Computed values

An As atom (bonded to 3 H, and to Ga of the surface) of intact adsorbed AsH3 on pristine GaAs(110) (at a coverage of 0.74/nm²) was studied in PBEsol ΔSCF on r2SCAN+rVV10 geometries (remark: its lab check passed, but had no case like this), where its ΔE_B(As 3d5/2) relative to the substrate line equals 2.22 eV.